DFT results

## Mn₃CrPt₁₂ in Im3̄m, No. 229
DFT (PBEsol) results
theoretical density: 18.34 g/cm³
average distance from each atom to its closest neighbor: 2.728 angstrom
unit-cell parameter a: 7.738 angstrom
mean Mn–neighbor distance (12 nearest neighbors): 2.739 angstrom
mean Cr–neighbor distance (12 nearest neighbors): 2.726 angstrom

## RhPdBi₄ in P4/mmm, No. 123, (101) surface, thickness t = 7.7 Å
HSE12s results
E_vac − E_F: 4.28 eV

## LaRuPbSi in P2₁/m, No. 11
HSE06 hybrid DFT results
mean atomic volume: 22.1 Å^3/atom

## BaGaAl in P4/nmm, No. 129, (100) surface, thickness t = 11.1 Å
r2SCAN meta-GGA results
surface formation energy: 0.73 J/m^2